gas-phase reaction GaH2(OEt) → GaH + EtOH by ωB97M(2)//PBE0-D3(BJ) (remark: not checked against measurements) → ΔH_rxn at 298 K 132.9 kJ/mol
gas-phase reaction MoCp2 + HOSiH2OSiH2OH → MoH(OSiH2OSiH2OH)Cp2, second reactant: a molecular model of a pair of neighbouring silanols; surface modeled: silica by ωB97M-V//ωB97X-D3(BJ) (remark: not checked against measurements) → ΔrH(298 K) -122.0 kJ/mol, Gibbs free energy of reaction at 100 °C and 1 bar -37.6 kJ/mol, Gibbs free energy of reaction at 200 °C and 1 bar -14.7 kJ/mol, Gibbs free energy of reaction at 300 °C and 1 bar 8.1 kJ/mol, Gibbs free energy of reaction at 400 °C and 1 bar 30.9 kJ/mol